{"compound": "tetragonal Np", "space_group": "P4/nmm", "system": "+2% biaxial strain in the (001) plane", "method": "DFT (PBEsol)", "theoretical band gap [eV]": 0.00, "measured": "unstrained Np (β, P4/nmm): band gap = 0 eV (metallic, no gap)"}
{"compound": "Ti3NbRu2", "space_group": "P4/mmm", "system": "on the lattice of Ti3NbCo2", "method": "HSE06 hybrid DFT", "theoretical band gap [eV]": 0.00}
{"compound": "tetragonal GdNiO2", "space_group": "P4/mmm", "system": "at 12 GPa", "method": "HSEsol", "theoretical band gap [eV]": 0.00}
{"compound": "tetragonal La2Ni3ZnSb4", "space_group": "P-4m2", "system": "-0.5% uniaxial strain along [110]", "method": "r2SCAN meta-GGA", "theoretical band gap [eV]": 0.00}
{"compound": "tetragonal MgScRhPt", "space_group": "P-42m", "method": "LAK", "theoretical band gap [eV]": 0.00}
{"compound": "hexagonal NaNbS2", "space_group": "P-6m2", "system": "-3% biaxial strain in the (0001) plane, other dimensions held", "method": "DFT-LDA", "theoretical band gap [eV]": 0.54}
{"compound": "cubic NaScRuH6", "space_group": "F-43m", "method": "HSE06 hybrid DFT", "theoretical band gap [eV]": 3.91}
{"compound": "Ta5Nb", "space_group": "P-3m1", "system": "-1.5% uniaxial strain along [0001]", "method": "DFT (PBEsol)", "theoretical band gap [eV]": 0.00}